When the reaction AlHMe2 → AlMe2* + H* (dissociative adsorption) on unpassivated Ru(0001) surface (1.01 nm² simulation cell) is calculated with r2SCAN+rVV10 (remark: not checked against measurements; other bonds change too), the reaction energy (from the separated reactants to the product) is -3.68 eV.
We ran rev-vdW-DF2//r2SCAN+rVV10 on the etch step (*NH)SiF2(CH3) + HF(g) + NH3(g) → *NH2 + NH3(g) + SiF3(CH3)(g) (HF breaking the last Si-N back bond, with NH3 as the proton's relay) on α-cristobalite SiO2(101) with 4.9 single silanols per nm² (1.63 nm² cell) (remark: not checked against measurements) and found that its reaction energy (from the separated reactants to the separated products) is -0.41 eV, its reaction energy (from the separated reactants to the separated products, at the best site found) is -0.64 eV and its reaction energy (from the separated reactants to the adsorbed products, before desorption) is -1.12 eV.
We ran optB88-vdW//rev-vdW-DF2 on the reaction Hf(NH2)CpCl3* → HfCp(NH)Cl3* + H* on Hf/N-terminated HfN(100) (remark: this method puts whole depositions too far uphill) and found that its reaction energy (each species adsorbed separately) is -0.82 eV.
When the reaction S-S + NH3 → S-NH2 + H-S of one molecule with one S-S bond in a-GeS$_2$ (mean of representative bonds, n = 3) is calculated with rev-vdW-DF2 on r2SCAN+rVV10 geometries (remark: the same calculation in r2SCAN+rVV10 missed its lab check on reaction energies; a learned potential made the glass; many such bonds gave no path; at some sites it includes a lasting rearrangement of the glass), the reaction energy (from the free gas and the empty glass, negative if favourable) is 0.38 eV.
When SiH$_4$* → SiH$_3$* + H* on Rh(111) with 2.5 Me-amd per nm² (1.57 nm² cell, Me-amd: N,N'-dimethylacetamidinate) is calculated with optB88-vdW//rev-vdW-DF2 (remark: not checked against measurements; it may split as it lands; a bond is so stretched that an adsorbate may be little more than its pieces), the reaction energy (each species adsorbed separately) is -2.34 eV.
We ran RPBE//r2SCAN+rVV10 on the ligand transfer F* + B(CH3)3 → CH3* + BF(CH3)2, which hands CH3 to the added Al atom (originally bonded to 5 F) on α-AlF$_3$(01$\bar{1}$2) with an added AlF$_3$ monomer (in-plane supercell area: 1.92 nm2) (remark: not checked against measurements; the product has a lower form) and found that its reaction energy (from the separated reactants to the separated products) is 0.14 eV and its desorption energy of the gaseous product is -0.25 eV.
We ran rev-vdW-DF2 on the splitting of surface-bound Al(CH$_2$CHCH$_2$)(N(CH$_3$)$_2$) into surface-bound Al(CH$_2$CHCH$_2$) and N(CH$_3$)$_2$ fragments on the Al-terminated (100) face of NiAl (remark: this method puts whole depositions too far uphill) and found that its reaction energy (each species adsorbed separately) is -0.02 eV.
When the reaction HCl* → Cl* + H* on Ru/Si-terminated CsCl-type RuSi(110) precovered with 3.1 Cl per nm² (periodic surface cell of 0.97 square nanometres) is calculated with r2SCAN+rVV10//rev-vdW-DF2 (remark: not checked against measurements; an adsorbed state may be short-lived), the reaction energy (each species adsorbed separately) is -1.09 eV.
We ran RPBE//r2SCAN+rVV10 on the etch step (*Ge)2GeBr2 + Br(g) → (*Ge)GeBr3 + *Ge• (Br• breaking the Ge-Ge back bond; once the site has reacted with 1 HBr) on Ge(100)-(2×1) slab fully H-capped at the dimers, one H per dimer atom (in-plane supercell area: 1.28 nm2) (remark: not checked against measurements; the path was followed in a higher electronic state; without the halogen atom's spin-orbit coupling) and found that its reaction energy (from the separated reactants to the product) is -1.07 eV.
We ran r2SCAN on r2SCAN+rVV10 geometries on the reaction Na-O + HF → Na-F + H-O of one molecule with one Na-O bond in amorphous Na2Si2O5 (at one 2.39 Å bond picked as typical, with the attacked Na bonded to 4 O, and the leaving O to 1 Si and 5 Na at angles of 80°, 81°, 105°, 117° and 155° to the bond) (remark: the same calculation in r2SCAN+rVV10 missed its lab check on reaction energies; a learned potential made the glass; other bonds change too; the search is unsure in glasses with a metal; the molecule falls apart with no barrier) and found that its reaction energy (from the free gas and the empty glass, negative if favourable) is -0.88 eV.
When the reaction O-H* + O-Ti(NMe2)3* → (O)2Ti(NMe2)2* + HNMe2 (later ligand exchange; following O-H* + Ti(NMe2)4 → O-Ti(NMe2)3* + HNMe2; the grafted Ti is bonded to two O and one OH of the surface) on non-crystalline Ta$_2$O$_5$ with 4.7 surface OH per nm² (1.27 nm² simulation cell) is calculated with r2SCAN+rVV10 (remark: not checked against measurements; one patch of a glass that a learned potential made), the reaction energy (to the separated products) is -0.18 eV, the reaction energy (to the adsorbed products, before desorption) is -0.43 eV and the desorption energy of the gaseous product is 0.24 eV.
We ran optB88-vdW//rev-vdW-DF2 on ring ligand loss from adsorbed Ni(cyclo[CCHCHCHCH]) to give Ni* and cyclo[CCHCHCHCH]* on the Al termination of Ni$_2$Al$_3$(10$\bar{1}$1) (remark: this method puts whole depositions too far uphill) and found that its reaction energy (each species adsorbed separately) is 0.36 eV.
When the reaction Zn-O + H2O → Zn-OH + H-O of one molecule with one Zn-O bond in a-ZnSnO$_3$ (for cleavage of an individual 2 Å Zn–O bond chosen for a low-lying transition state, target Zn bearing 4 O, departing O shared by 2 Zn and 1 Sn at 97° and 125° to that bond) is calculated with r2SCAN+rVV10 (remark: this method missed its lab check on reaction energies; a learned potential made the glass; other bonds change too; the search is unsure in glasses with a metal; includes a lasting rearrangement of the glass), the reaction energy (from the free gas and the empty glass, negative if favourable) is 0.00 eV.
We ran rev-vdW-DF2 on Cl abstraction by adsorbed Al(CH$_3$CH(CH$_2$)CH$_3$)2 from CuCl* on Al/Cu-terminated η2-CuAl(001) (lattice axes ordered b < c < a), forming Al(CH$_3$CH(CH$_2$)CH$_3$)2Cl* and Cu* (remark: this method puts whole depositions too far uphill) and found that its reaction energy (each species adsorbed separately) is 0.01 eV.
We ran r2SCAN+rVV10 on the reaction O-H* + WF6 → O-WF5* + HF (first ligand exchange) on hydroxylated β-Ga$_2$O$_3$(010) with a terminal-OH coverage of 5.8 per nm² and a bridging-OH coverage of 5.8 per nm² (1.37 nm² simulation cell) (remark: not checked against measurements) and found that its reaction energy (from the separated reactants to the separated products) is -0.49 eV, its reaction energy (from the separated reactants to the separated products, at the best site found) is -0.90 eV, its reaction energy (from the separated reactants to the adsorbed products, before desorption) is -1.05 eV and its desorption energy of the gaseous product is 0.55 eV.
When the reaction Zn-O + H2 → Zn-H + H-O of one molecule with one Zn-O bond in a-Zn$_2$SiO$_4$ (low-product bond of 2.01 Å, the attacked Zn in 5-fold O coordination, the leaving O linked to 1 Si and 2 Zn at 95° and 140° to the bond) is calculated with r2SCAN on r2SCAN+rVV10 geometries (remark: the same calculation in r2SCAN+rVV10 missed its lab check on reaction energies; a learned potential made the glass; other bonds change too; the search is unsure in glasses with a metal; reducing the cations instead may be far more favourable), the reaction energy (from the free gas and the empty glass, negative if favourable) is -0.53 eV.
When the elementary step AlClI$_3$* → AlI$_3$* + Cl* on D0₂₃-type ZrAl$_3$(110) with Al termination is calculated with r2SCAN+rVV10//rev-vdW-DF2 (remark: this method puts whole depositions too far uphill), the reaction energy (each species adsorbed separately) is -1.10 eV.
When the reaction CH3C(CH2)CH3* → CH3C(CH)CH3* + H* on Al/Ru-terminated RuAl(110) is calculated with RPBE//rev-vdW-DF2 (remark: not checked against measurements), the reaction energy (each species adsorbed separately) is -0.09 eV.
When the reaction Mo(NH3)Cp2* → Mo(NH3)(Cp)* + (Cp)* on Mo/N-terminated β-Mo2N(001) is calculated with r2SCAN+rVV10//rev-vdW-DF2 (remark: this method puts whole depositions too far uphill; an adsorbate's ring lies on the surface, and has nearly left its metal), the reaction energy (each species adsorbed separately) is 0.12 eV.
We ran RPBE//rev-vdW-DF2 on the decomposition of surface-bound CH$_3$OH to surface-bound CH$_2$OH and H on Mo(110) with 1.7 coadsorbed C$_6$H$_6$ per nm² (periodic surface cell of 1.75 square nanometres) (remark: not checked against measurements) and found that its reaction energy (each species adsorbed separately) is -0.26 eV.
We ran RPBE//rev-vdW-DF2 on *Si$_3$H$_8$ decomposition to *SiH$_3$SiH$_2$ + *SiH$_3$ over the Si-terminated (111) facet of NiSi$_2$ already covered by 15.6 Ni adatoms per nm² (periodic surface cell of 1.15 square nanometres) (remark: not checked against measurements; an adsorbate has partly split; it may split as it lands) and found that its reaction energy (each species adsorbed separately) is -1.04 eV.
We ran rev-vdW-DF2 on *CF$_2$ → *CF + *F over Ir(100) (remark: not checked against measurements) and found that its reaction energy (each species adsorbed separately) is -0.64 eV.
When the reaction SiH2Cl2* → SiH2Cl* + Cl* on Si-terminated IrSi(011) (axes b < a < c) precovered with 8.9 Cl per nm² (periodic surface cell of 1.57 square nanometres) is calculated with rev-vdW-DF2 (remark: not checked against measurements; the layer rearranges into a higher form than its reference, and a lower one may exist), the reaction energy (each species adsorbed separately) is -0.06 eV.
We ran RPBE//rev-vdW-DF2 on SiBr$_2$CH$_3$(ads) → SiBrCH$_3$(ads) + Br(ads) on tetragonal MoSi$_2$(110) (Mo/Si termination) (remark: not checked against measurements) and found that its reaction energy (each species adsorbed separately) is 0.06 eV.